formula  space group  system  method  remark  net magnetization [Bohr magnetons per atom]
Fe2Co3Ni2  -  (100) film, about 8 Å thick (on the ordered crystal's own axes)  N12  -  1.62
Sc3UCu8Si8  I4mm  -  DFT-PBEsol  -  0.10
Nd2O2S  P-3m1  (11-20) surface, 3.9 Å film  PBEsol+SOC  -  1.18
MnZnF4  P2_1/c  -  DFT-PBEsol  not the ground state  0.83
Fe5O8(1 0 0) surface  C2/m  film 9.5 angstroms in thickness  LDA+U  -  1.84
FeAs4(0 0 1) surface  C2/m  film 4.6 angstroms in thickness  rev-vdW-DF2  -  0.19
ScFe6Ge6(10-11) surface  P6/mmm  film 7.5 angstroms in thickness  DFT-PBEsol  not the ground state  0.73
Ni3AgCoCuSn2  Pm  -  DFT-PBEsol  -  0.09
VSi2O6(0 0 1) surface  C2/c  film 7.5 angstroms in thickness  DFT (r2SCAN)  -  0.11
NiV2F12  P-1  2D sheet, 2-layer  hybrid DFT (HSE06)  -  0.13
Fe3Ge(3 1 1) surface  Pm-3m  film 6.5 angstroms in thickness  DFT-PBEsol  -  1.72
ZrMnGe2  P4/nmm  (101) surface, 10.4 Å film  hybrid DFT (HSE06)  -  0.97